First-principles data

Within r²SCAN, an O atom (bonded to 3 In; 3.42 Å from the defect) at interstitial H (charge -1; as a hydroxyl; nearest metals In at 2.5 Å, In at 2.5 Å, In at 2.6 Å, Zn at 2.9 Å and Ga at 3.1 Å) in amorphous InGaZnO4 (remark: not checked against measurements; a learned potential made the glass; metals trap two of the electrons, and in HSE06 such forms are almost never as stable as charge +1; includes a lasting rearrangement of the glass; without the cell's charged background, about 0.2 eV higher per unit of positive charge; with the core hole its sign may differ) is found to have an initial-state O 1s binding-energy shift (relative to its element's mean in the defect-free film) of -0.14 eV and an initial-state O 1s binding-energy shift (relative to the same atom without the defect) of 0.06 eV.